Computed values

[PBEsol on HSE06 geometries] baddeleyite-type HfO₂, tungsten–carbon defect pair (WHf–CO), S = 1/2 center of charge +1 and roughly C1 symmetry, on the O site coordinated by 4 Hf at 2.20 Å on average (remark: this charge is never the stable one): total net spin on carbon atoms = 0.60 electrons, total net spin on hafnium atoms = 0.09 electrons, total net spin on oxygen atoms = 0.31 electrons, total net spin on tungsten atoms = 0.01 electrons
[optB88-vdW//rev-vdW-DF2] reaction SiH3CH3* → CH3* + SiH3* on Si-terminated PtSi(011) (axes b < a < c) precovered with 5.1 F per nm², cell cross-section 1.58 nm^2 (remark: the same calculation in rev-vdW-DF2 missed its lab check on clean surfaces' barriers): TS energy vs. gas-phase reactant = 1.66 eV